First-principles data

Compound, Case, Functional, Remark, Energy relative to the rutile phase [meV per formula unit]
α-PbO₂ form of TiO₂ co-doped on the Ti sublattice with 1 Gd and 1 Ta per 16 formula units, "most stable configuration found, fully relaxed cell", HSE06 on r²SCAN+rVV10 geometries, the same calculation in r2SCAN+rVV10 missed its lab check; the rutile cell can't hold a distortion that may lower it; the α-PbO2-type cell is partly reconstructed; the frozen 4f shell biases this method; these methods wrongly put other TiO2 phases below rutile; the α-PbO2-type cell's phonons weren't tested, -39.2
α-PbO₂ form of TiO₂ co-doped on the Ti sublattice with 1 Sc and 1 P per 16 formula units, "most stable configuration found, fully relaxed cell", r²SCAN+rVV10, this method missed its lab check; these methods wrongly put other TiO2 phases below rutile; the α-PbO2-type cell's phonons weren't tested, -42.5
anatase TiO2 with 1 Zn for Ti and 2 Sb for Ti in 16 formula units, "lowest arrangement found, stress-free", r²SCAN+rVV10, this method missed its lab check; the rutile cell can't hold a distortion that may lower it; these methods wrongly put other TiO2 phases below rutile, 55.3
anatase TiO2 with 4 Zn for Ti and 8 Sb for Ti in 12 formula units, "lowest arrangement found, stress-free", DFT-PBEsol, the same calculation in r2SCAN+rVV10 missed its lab check; these methods wrongly put other TiO2 phases below rutile, 301.8